DFT results

According to DFT-PBEsol, Pb7Bi4Se13 (C2/m) (+0.5% uniaxial strain along [100]) has a longest distance from Se to its first shell of neighbours of 3.595 Å and a mean transverse strain of -0.186 %.
At the PBE+D3(BJ) level, Mo4S2Se3Te3 (Pm, No. 6) (uniaxially strained by -0.75% along [100]) shows a longest distance from Se to its first shell of neighbours of 2.627 Å and a mean transverse strain of 0.234 %.
According to DFT-r2SCAN, Cu6SeS5 (Cm) (-2.4% biaxial strain in the (010) plane) has a longest distance from Se to its first shell of neighbours of 2.349 Å and a strain normal to the (010) plane of 2.231 %.
According to DFT-r2SCAN, Cd2PbSeTe2 (Imm2, No. 44) (under 4 GPa) has a longest distance from Se to its first shell of neighbours of 2.871 Å and a change in volume of -8.427 %.
At the DFT-PBEsol level, In6Se7 (P2_1/m, No. 11) (under 2 GPa) shows a longest distance from Se to its first shell of neighbours of 3.043 Å and a change in volume of -4.194 %.
At the DFT-PBEsol level, In2Al2S3Se (Pm) (-1.5% biaxial strain in the (010) plane) shows a longest distance from Se to its first shell of neighbours of 2.678 Å and a strain normal to the (010) plane of 0.720 %.
According to DFT-PBEsol, Pb4Se3Te (C2/m) (-0.75% biaxial strain in the (100) plane) has a longest distance from Se to its first shell of neighbours of 3.083 Å and a strain normal to the (100) plane of 0.826 %.
At the PBE+D3(BJ) level, Pt2VSe4Te2 (C2/m, No. 12) (uniaxially strained by +1.6% along [010]) shows a longest distance from Se to its first shell of neighbours of 2.577 Å and a mean transverse strain of -0.614 %.
According to PBE+D3(BJ), NbW3Se8 (Imm2) (at 6 GPa) has a longest distance from Se to its first shell of neighbours of 2.549 Å and a change in volume of -8.079 %.
At the PBE+D3(BJ) level, Sb2Se3 (antimony selenide) (Pnma, No. 62) (biaxially strained by -0.75% in the (100) plane) shows a longest distance from Se to its first shell of neighbours of 2.782 Å and a strain normal to the (100) plane of 0.734 %.
According to DFT-PBE, CuSeS (Pca21) (+1% biaxial strain in the (001) plane) has a longest distance from Se to its first shell of neighbours of 2.213 Å and a strain normal to the (001) plane of -0.983 %.
At the PBE+D3(BJ) level, ordered MoS1.5Se0.5 (P2_1/m, No. 11) (uniaxially strained by +1.5% along [010]) shows a longest distance from Se to its first shell of neighbours of 2.528 Å and a mean transverse strain of -0.279 %.
According to PBE+D3(BJ), SbGaSe2Te (Cm, No. 8) (biaxially strained by -1% in the (100) plane) has a longest distance from Se to its first shell of neighbours of 2.929 Å and a strain normal to the (100) plane of 1.149 %.
At the DFT-PBE level, Cd2MgSSe2 (Imm2, No. 44) (biaxially strained by -1.2% in the (001) plane) shows a longest distance from Se to its first shell of neighbours of 2.665 Å and a strain normal to the (001) plane of 1.662 %.
At the PBE+D3(BJ) level, ordered W0.75Mo0.25Se2 (Pmm2, No. 25) (biaxially strained by +0.75% in the (010) plane) shows a longest distance from Se to its first shell of neighbours of 2.539 Å and a strain normal to the (010) plane of -0.287 %.
According to DFT-r2SCAN, ordered GeS0.5Se1.5 (C2, No. 5) (biaxially strained by -1.2% in the (001) plane) has a longest distance from Se to its first shell of neighbours of 2.370 Å and a strain normal to the (001) plane of 1.227 %.
According to DFT-r2SCAN, Zn2CdSeTe2 (Cm, No. 8) (biaxially strained by -2.4% in the (010) plane) has a longest distance from Se to its first shell of neighbours of 2.628 Å and a strain normal to the (010) plane of 2.067 %.
At the PBE+D3(BJ) level, MoReS3Se (Pmm2) shows a longest distance from Se to its first shell of neighbours of 2.541 Å.
According to DFT-r2SCAN, Cd4Se2STe (Pmm2, No. 25) has a longest distance from Se to its first shell of neighbours of 2.674 Å.
According to DFT-PBEsol, Be3ZnO3Se (Pm) (-0.75% uniaxial strain along [100]) has a longest distance from Se to its first shell of neighbours of 2.682 Å and a mean transverse strain of 0.200 %.
According to DFT-PBE, GaCuSSe (Cc, No. 9) (biaxially strained by +2.4% in the (100) plane) has a longest distance from Se to its first shell of neighbours of 2.507 Å and a strain normal to the (100) plane of -1.480 %.
At the DFT-PBEsol level, Pb4S2SeTe (Cmmm) (-1% uniaxial strain along [010]) shows a longest distance from Se to its first shell of neighbours of 2.987 Å and a mean transverse strain of 0.067 %.
At the PBE+D3(BJ) level, MoTaSe4 (Cm, No. 8) (biaxially strained by +1% in the (100) plane) shows a longest distance from Se to its first shell of neighbours of 2.585 Å and a strain normal to the (100) plane of -0.429 %.
According to DFT-r2SCAN, Ge3SeTe2 (C2/m) (at 3 GPa) has a longest distance from Se to its first shell of neighbours of 2.817 Å and a change in volume of -4.762 %.
At the DFT-PBEsol level, CdZnSe2 (Cm) (-0.8% biaxial strain in the (001) plane) shows a longest distance from Se to its first shell of neighbours of 2.640 Å and a strain normal to the (001) plane of 0.859 %.
At the DFT-PBE level, CsAuSe (Cmcm) (+1.2% uniaxial strain along [100]) shows a longest distance from Se to its first shell of neighbours of 2.452 Å and a mean transverse strain of -0.100 %.
At the DFT-PBE level, AlGaSe3 (C2/m, No. 12) (under 2 GPa) shows a longest distance from Se to its first shell of neighbours of 2.618 Å and a change in volume of -3.262 %.
According to r2SCAN+D3(BJ), Se (Pmma) (-1.5% biaxial strain in the (001) plane) has a longest distance from Se to its first shell of neighbours of 2.660 Å and a strain normal to the (001) plane of 1.358 %.
At the DFT-r2SCAN level, ordered GeSe0.5Te0.5 (Cm, No. 8) (biaxially strained by -2% in the (010) plane) shows a longest distance from Se to its first shell of neighbours of 3.173 Å and a strain normal to the (010) plane of 0.940 %.
According to rev-vdW-DF2, alpha-tin selenide has a longest distance from Se to its first shell of neighbours of 2.826 Å.
According to DFT (LDA), Ge4SSeTe2 (C2/m, No. 12) (under 1 GPa) has a longest distance from Se to its first shell of neighbours of 2.761 Å and a change in volume of -1.504 %.
At the rev-vdW-DF2 level, MoTaTi2Se8 (Pmm2, No. 25) (biaxially strained by -1.2% in the (010) plane) shows a longest distance from Se to its first shell of neighbours of 2.592 Å and a strain normal to the (010) plane of 0.701 %.